formula & space group & theory & result \\
\hline
LaBiOS2 & P4/nmm & r2SCAN+rVV10 & avg. Bader charge (La) 2.08 e; avg. Bader charge (Bi) 1.33 e; avg. Bader charge (O) -1.33 e; avg. Bader charge (S) -1.04 e \\
Ga3Ag3La & P2_1/m & DFT-r2SCAN & avg. Bader charge (La) 1.52 e; avg. Bader charge (Ag) -0.38 e; avg. Bader charge (Ga) -0.13 e \\
Na4TiSe4 & C2/c & r2SCAN+rVV10 & avg. Bader charge (Na) 0.85 e; avg. Bader charge (Ti) 1.67 e; avg. Bader charge (Se) -1.27 e \\
InY2Rb3O6 & C2/m & DFT-r2SCAN & avg. Bader charge (Rb) 0.81 e; avg. Bader charge (Y) 2.19 e; avg. Bader charge (In) 1.85 e; avg. Bader charge (O) -1.44 e \\
Sn5Ba & P6/mmm & DFT-r2SCAN & avg. Bader charge (Ba) 1.25 e; avg. Bader charge (Sn) -0.25 e \\
ZnCaSrAsP & Cmc2_1 & DFT-r2SCAN & avg. Bader charge (Sr) 1.44 e; avg. Bader charge (Ca) 1.40 e; avg. Bader charge (Zn) 0.40 e; avg. Bader charge (As) -1.56 e; avg. Bader charge (P) -1.68 e \\
Ba8SbP3I4 & R-3m & r2SCAN+rVV10 & avg. Bader charge (Ba) 1.36 e; avg. Bader charge (Sb) -1.81 e; avg. Bader charge (P) -1.91 e; avg. Bader charge (I) -0.82 e \\
RhNiY2 & P2_1/m & DFT-r2SCAN & avg. Bader charge (Y) 1.56 e; avg. Bader charge (Ni) -1.28 e; avg. Bader charge (Rh) -1.85 e \\
GaIn7Mg4 & P-1 & DFT-r2SCAN & avg. Bader charge (Mg) 1.41 e; avg. Bader charge (In) -0.72 e; avg. Bader charge (Ga) -0.62 e \\
Mn2V3SbP6O24 & P1 & r2SCAN+U & avg. Bader charge (Mn) 1.63 e; avg. Bader charge (V) 2.08 e; avg. Bader charge (Sb) 3.25 e; avg. Bader charge (P) 3.90 e; avg. Bader charge (O) -1.51 e \\
PbBe2(PO4)2 & P21/c & DFT-r2SCAN & avg. Bader charge (Pb) 1.57 e; avg. Bader charge (Be) 1.77 e; avg. Bader charge (P) 3.90 e; avg. Bader charge (O) -1.61 e \\
La2Rh4Ge3P & P-4m2 & DFT-r2SCAN & avg. Bader charge (La) 1.61 e; avg. Bader charge (Rh) -0.70 e; avg. Bader charge (Ge) 0.02 e; avg. Bader charge (P) -0.48 e \\
Os4NdP12 & Im-3 & DFT-r2SCAN & avg. Bader charge (Nd) 1.80 e; avg. Bader charge (Os) 0.02 e; avg. Bader charge (P) -0.16 e \\
Bi2AuBa2 & C2/m & r2SCAN+rVV10 & avg. Bader charge (Ba) 1.28 e; avg. Bader charge (Au) -0.84 e; avg. Bader charge (Bi) -0.86 e \\
MnV2O10P2 & P2_1/c & r2SCAN+U & avg. Bader charge (Mn) 1.64 e; avg. Bader charge (V) 2.23 e; avg. Bader charge (P) 3.90 e; avg. Bader charge (O) -1.39 e \\
PaCuBa3S6 & Cc & r2SCAN+rVV10 & avg. Bader charge (Ba) 1.49 e; avg. Bader charge (Cu) 0.46 e; avg. Bader charge (Pa) 2.29 e; avg. Bader charge (S) -1.20 e \\